Compound, Space group, Case, Functional, Result, experimental value
iron diboride, "Pnma, no. 62", -, r²SCAN, density 6.06 g/cm³; cohesive energy 5.82 eV/atom, -
lead aluminate, "Ama2, no. 40", -, r²SCAN, density 5.42 g/cm³; energy above competing phases 6 meV/atom; cohesive energy 5.77 eV/atom, PbAl2O4 (P21): density 5640 kg/m³
MnTiH, "Pmma, no. 51", -, r²SCAN, bulk modulus 95 GPa, -
Cu2MgSiTe4, I-42m, -, r²SCAN, formation energy -0.34 eV/atom, -
MoSc₃N₅, "P-1, no. 2", without spin polarization, r²SCAN, formation energy -1.54 eV/atom, -
Sn₂W₃, "P-3m1, no. 164", without spin polarization, r²SCAN, formation energy 0.05 eV/atom, -
Y₃Li₄SbF₁₆, "P-4, no. 81", -, r²SCAN, density 4.15 g/cm³; cohesive energy 5.17 eV/atom, -
Ni₃ZnO₄, "Pm-3m, no. 221", -, HSE06, net magnetic moment 0.00 μB/atom, -